{"formula": "W3TeS5", "sg": "Pm, monoclinic", "xc": "r2SCAN+rVV10", "mean atomic volume [Å³/atom]": 19.7}